First-principles data

Calculations on Hf2CaBaO6 [Fm-3m, cubic] with SevenNet-0 (machine-learned potential) yield a B_0 of 166 GPa.